With r²SCAN+rVV10 with HSE06 band edges, we obtain for a Si-for-S substitution (SiS) in greenockite (CdS) (remark: a charge may not be stable) a transition level above valence band (+2/+1) of 1.00 eV, a transition level below conduction band (+2/+1) of 1.23 eV, a transition level above valence band (+1/0) of 1.01 eV and a transition level below conduction band (+1/0) of 1.22 eV.

Calculations on the Pt interstitial (Ptᵢ) in 4H-SiC (No. 186) (lowest-energy configuration for each charge state) with HSE06 hybrid DFT (remark: not checked against measurements) yield a transition level above valence band (+1/0) of 1.07 eV, a pressure coefficient of the transition level's height above the valence band (+1/0) of 4 meV/GPa and a pressure coefficient of the transition level's depth below the conduction band (+1/0) of -1 meV/GPa.

Calculations on the Cu interstitial (Cuᵢ) in monoclinic ZrO₂ with G0W0@r²SCAN + r²SCAN relaxation energies (remark: a lower state may be missing; less sure for a partly filled d or f shell; the host's gap may be too narrow; not converged with the cell's size; not checked against measurements) yield a transition level above valence band (+3/+2) of 0.93 eV and a transition level above valence band (+2/+1) of 2.42 eV.

Calculations on Ta on B's site in h-BN (P63/mmc) with r²SCAN+rVV10 with HSE06 band edges (remark: spin-orbit coupling matters here, and is left out; less sure for a partly filled d or f shell; the host's gap may be too narrow) yield a transition level above valence band (+1/0) of 3.07 eV, a transition level below conduction band (+1/0) of 2.44 eV, a transition level above valence band (0/-1) of 4.45 eV and a transition level below conduction band (0/-1) of 1.07 eV.

Calculations on As on In's site in zinc-blende InP (F-43m) with r²SCAN+rVV10 with HSE06 band edges yield a transition level above valence band (+2/+1) of 0.47 eV, a transition level below conduction band (+2/+1) of 0.95 eV, a transition level above valence band (+1/0) of 0.85 eV and a transition level below conduction band (+1/0) of 0.57 eV.

Calculations on Ag on Ti's site in rutile TiO2 (P42/mnm) with r²SCAN with HSE06 band edges (remark: less sure for a partly filled d or f shell; the host's gap is unsure) yield a transition level above valence band (-1/-2) of 1.45 eV, a transition level below conduction band (-1/-2) of 1.93 eV, a transition level above valence band (-2/-3) of 1.86 eV and a transition level below conduction band (-2/-3) of 1.52 eV.

With HSE06 hybrid DFT, we obtain for N_O in a-InGaZnO₄ (4-site mean, nearest neighbours of the replaced O: 3 In, 1 Zn) (remark: a learned potential made the glass; not checked against measurements, and a related check on crystals missed) a transition level above valence band (+1/-1) of 1.17 eV.

With rev-vdW-DF2, we obtain for substitutional In on the W site in freestanding 2H-WS₂ monolayer (remark: such values missed their lab check) a transition level above valence band (+1/0) of 0.05 eV, a transition level below conduction band (+1/0) of 1.82 eV, a transition level relative to the vacuum level (+1/0) of -5.88 eV, a transition level above valence band (0/-1) of 1.08 eV, a transition level below conduction band (0/-1) of 0.78 eV and a transition level relative to the vacuum level (0/-1) of -4.85 eV.

With HSE06 hybrid DFT, we obtain for Cl adatom on free-standing monolayer InSe (remark: such values missed their lab check) a transition level above valence band (+1/0) of 1.35 eV, a transition level below conduction band (+1/0) of 0.92 eV and a transition level relative to the vacuum level (+1/0) of -5.08 eV.

Calculations on Ag on Si's site in zinc-blende GeSi (F-43m) with DD-RSH-CAM (remark: less sure for a partly filled d or f shell) yield a transition level above valence band (+1/0) of 0.27 eV, a transition level below conduction band (+1/0) of 0.74 eV, a transition level above valence band (0/-1) of 0.63 eV and a transition level below conduction band (0/-1) of 0.38 eV.

With HSE06 hybrid DFT, we obtain for substitutional Fe on the Mo site in freestanding 2H-MoTe₂ monolayer (remark: such values missed their lab check) a transition level above valence band (+2/+1) of -0.32 eV, a transition level below conduction band (+2/+1) of 1.89 eV, a transition level relative to the vacuum level (+2/+1) of -5.53 eV, a transition level above valence band (+1/0) of 0.34 eV, a transition level below conduction band (+1/0) of 1.23 eV and a transition level relative to the vacuum level (+1/0) of -4.87 eV.

With DD-RSH-CAM + a hydrogenic model with r²SCAN's band mass, we obtain for the Ti interstitial (Tiᵢ) in FeSi-type RuSi (remark: an unsure finite-size correction; a lower state may be missing; spin-orbit coupling matters here, and is left out; less sure for a partly filled d or f shell; a level near a band edge may be too shallow; this method missed its lab check) a transition level above valence band (+1/0) of 0.46 eV and a transition level below conduction band (+1/0) of 0.01 eV.

Calculations on a N-for-O substitution complexed with a Cl-for-O substitution (NO–ClO) in beta-Ga₂O₃ (lowest-energy configuration for each charge state) with HSE06 hybrid DFT (remark: the pair may not be bound; its two charges lie on unlike sites or axes; not checked against measurements) yield a transition level above valence band (+2/+1) of 1.32 eV, a pressure coefficient of the transition level's height above the valence band (+2/+1) of -16 meV/GPa and a pressure coefficient of the transition level's depth below the conduction band (+2/+1) of 62 meV/GPa.

With HSE06 hybrid DFT, we obtain for Cr on Hf's site in free-standing monolayer 1T-HfS2 (remark: a shallow level, mostly set by the cell's size; depends on the cell's size; one charge is never the lowest in HSE06 (negative U); such values missed their lab check) a transition level above valence band (0/-1) of 0.26 eV, a transition level below conduction band (0/-1) of 1.92 eV and a transition level relative to the vacuum level (0/-1) of -6.79 eV.

Calculations on the H interstitial complexed with a Si-for-Hf substitution (Hᵢ–Si_Hf) in ferroelectric orthorhombic HfO₂ (lowest-energy configuration for each charge state) with r2SCAN meta-GGA (remark: not checked against measurements) yield a transition level above valence band (+1/-1) of 2.82 eV, a pressure coefficient of the transition level's height above the valence band (+1/-1) of 27 meV/GPa and a pressure coefficient of the transition level's depth below the conduction band (+1/-1) of -16 meV/GPa.

With DD-RSH-CAM, we obtain for a Ba-for-Al substitution (BaAl) in zinc-blende AlAs (remark: not converged with the cell's size; this method missed its lab check) a transition level above valence band (+1/0) of 0.81 eV and a transition level below conduction band (+1/0) of 1.42 eV.